First-principles data

At the PW91 level, VNbCS (space group #160) shows a density of electronic states g(E) within roughly 0.2 eV on either side of the Fermi level of 0.532 states/eV per atom and an average electron speed at the Fermi level of 3.546 10⁵ m/s. At the GGA-PBE level, LaRu2P2 (space group #139) (fixed LaNi2P2 cell) shows a density of electronic states g(E) within roughly 0.2 eV on either side of the Fermi level of 0.421 states/eV per atom. According to GGA-PBE, SnGe4Pb (space group I-4m2) has a density of electronic states g(E) within roughly 0.2 eV on either side of the Fermi level of 0.125 states/eV per atom. At the GGA-PBE level, YGa2 (space group #191) ((0001) in-plane biaxial strain of +1.2%) shows a density of electronic states g(E) within roughly 0.2 eV on either side of the Fermi level of 0.463 states/eV per atom and an average electron speed at the Fermi level of 5.931 10⁵ m/s.